A Ga atom (bonded to 4 O at 1.84 to 1.87 Å) in amorphous ternary oxide containing indium and gallium in a mole ratio of 1 to 5 (quenched structure 7, no defects) was studied in LAK on r²SCAN geometries (remark: such values missed their lab check; a learned potential made the glass), where its ⁷¹Ga quadrupolar coupling constant C_Q equals -10.8 MHz.

Within LAK on r²SCAN geometries, a Ga atom (bonded to 4 O at 1.81 to 1.92 Å) (the higher in coupling of 2 such) in non-crystalline Ga2O3 (quenched structure 8, no defects) (remark: such values missed their lab check; a learned potential made the glass) is found to have a ⁷¹Ga quadrupolar coupling constant C_Q of 31.2 MHz.

A Ga atom (bonded to 4 O; 2.42 Å from the defect) at an O vacancy (charge +2; the missing O was bonded to 2 Ga and 1 Zn; nearest metals Zn at 1.8 Å, Ga at 2.0 Å, Ga at 2.4 Å, Ga at 3.0 Å and Zn at 3.2 Å) in amorphous ternary oxide containing gallium and zinc in a mole ratio of 1 to 1 was studied in LAK on r²SCAN geometries (remark: such values missed their lab check; a learned potential made the glass; the sign means little, as η is near 1), where its ⁷¹Ga quadrupolar coupling constant C_Q equals 22.8 MHz.

A Ga atom (bonded to 4 O; 3.34 Å from the defect) at an O vacancy holding two H (charge 0; as two H on metals; the missing O was bonded to 2 Ga and 1 Zn; nearest metals Ga at 1.7 Å, Ga at 1.9 Å, Zn at 2.0 Å, Ga at 3.0 Å and Ga at 3.2 Å) in amorphous Ga-Zn oxide (Ga:Zn = 5:1) was studied in LAK on r²SCAN geometries (remark: such values missed their lab check; a learned potential made the glass), where its ⁷¹Ga quadrupolar coupling constant C_Q equals 22.9 MHz.

A Ga atom (bonded to 5 O; to 4 O without the defect; 3.18 Å from the defect) at an O vacancy (charge +2; the missing O was bonded to 3 Ga; nearest metals Ga at 2.4 Å, Ga at 2.8 Å, Ga at 2.9 Å, Ga at 3.2 Å and Ga at 3.3 Å) in In-Ga-Zn oxide (amorphous, 1:4:1 metal atomic ratio) was studied in LAK on r²SCAN geometries (remark: such values missed their lab check; a learned potential made the glass; includes a lasting rearrangement of the glass), where its ⁷¹Ga quadrupolar coupling constant C_Q equals 16.9 MHz.

Within HSE06 on r²SCAN geometries, a Ga atom (bonded to 4 O; 3.34 Å from the defect) at an O vacancy holding one H (charge -1; as H on metal; the missing O was bonded to 2 Ga and 2 Zn; nearest metals Ga at 1.6 Å, Ga at 2.1 Å, Zn at 2.4 Å, Zn at 3.3 Å and Zn at 3.4 Å) in amorphous ternary oxide containing gallium and zinc in a mole ratio of 2 to 1 (remark: such values missed their lab check; a learned potential made the glass; metals trap two of the electrons; includes a lasting rearrangement of the glass) is found to have a ⁷¹Ga quadrupolar coupling constant C_Q of 12.7 MHz.

A Ga atom (with a share of the trapped electrons; neighbours O at 1.87, 1.88 and 1.95 Å; nearest metal In at 2.68 Å; 1.64 Å from the defect) at an O vacancy (charge 0; the missing O was bonded to 1 In and 2 Ga; nearest metals Ga at 1.6 Å, In at 1.7 Å, Ga at 2.2 Å, Zn at 2.9 Å and In at 3.1 Å) in amorphous In-Ga-Zn oxide (In:Ga:Zn = 2:3:1) was studied in HSE06 on r²SCAN geometries (remark: such values missed their lab check; a learned potential made the glass), where its ⁷¹Ga quadrupolar coupling constant C_Q equals 18.0 MHz and its quadrupolar asymmetry parameter ηQ equals 0.72.

A Ga atom (bonded to 5 O; 3.36 Å from the defect) (the higher in coupling of 2 such) at an O vacancy holding one H (charge -1; as H on metal; the missing O was bonded to 2 In and 2 Ga; nearest metals In at 1.8 Å, Ga at 2.0 Å, In at 2.1 Å, Ga at 2.5 Å and Ga at 3.7 Å) in amorphous In-Ga oxide (In:Ga = 1:2) was studied in LAK on r²SCAN geometries (remark: such values missed their lab check; a learned potential made the glass; metals trap two of the electrons, and in HSE06 such forms are almost never as stable as charge +1), where its ⁷¹Ga quadrupolar coupling constant C_Q equals -10.2 MHz.

A Ga atom (bonded to 5 O; to 4 O without the defect; 3.20 Å from the defect) at an O vacancy (charge +2; the missing O was bonded to 2 In, 1 Ga and 1 Zn; nearest metals In at 2.5 Å, Zn at 2.5 Å, In at 2.6 Å, Ga at 3.1 Å and Ga at 3.1 Å) in In-Ga-Zn oxide (amorphous, 3:2:1 metal atomic ratio) was studied in LAK on r²SCAN geometries (remark: such values missed their lab check; a learned potential made the glass), where its ⁷¹Ga quadrupolar coupling constant C_Q equals -18.6 MHz.

A Ga atom (bonded to 4 O at 1.81 to 1.88 Å) (the lower in coupling of 2 such) in amorphous ternary oxide containing indium and gallium in a mole ratio of 1 to 1 (quenched structure 7, no defects) was studied in r²SCAN with semicore states (remark: such values missed their lab check; a learned potential made the glass), where its ⁷¹Ga quadrupolar coupling constant C_Q equals 17.0 MHz.

Within LAK on r²SCAN geometries, a Ga atom (bonded to 4 O at 1.81 to 1.87 Å) in amorphous ternary oxide containing gallium and zinc in a mole ratio of 1 to 2 (quenched structure 7, no defects) (remark: such values missed their lab check; a learned potential made the glass) is found to have a ⁷¹Ga quadrupolar coupling constant C_Q of 11.3 MHz.